DFT results

Ti/Rh(100), single adatom at a close-packed step by DFT (PBEsol) -> first-neighbour Rh distance at the step foot 2.41 angstrom, adatom Bader charge at the step's foot 1.26 e, magnitude of the Hirshfeld-partitioned spin moment at the step foot 0.00 μB